DFT results

When hexagonal V2CS in P6_3/mmc, No. 194 is calculated with LDA, the depth of absorption at 30.4 nm by TDDFT is 18.7 nm, the depth of absorption at 58.4 nm by TDDFT is 6.6 nm, the reflectance at 30.4 nm by TDDFT is 0.47 % and the reflectance at 58.4 nm by TDDFT is 35.9 %.